Simulation summary

Task: estimate the hybrid DFT (HSE06) result for Ga on Zn's site next to interstitial O in InGaZnO4 (P2/m) (Ga and Zn ordered in rows, charge 0, spin 1/2, about C1 symmetry, nucleus: Zn with 6 O at 2.00 to 2.29 Å, 2.29 Å from the atom with the most spin) (remark: this charge is never the stable one; the isotropic part lacks core polarization).
Answer: principal component of A(⁶⁷Zn) with the smallest absolute value -6.44 MHz, principal component of A(⁶⁷Zn) with the second-largest absolute value -11.8 MHz and ⁶⁷Zn principal hyperfine coupling constant (largest in magnitude) -13.9 MHz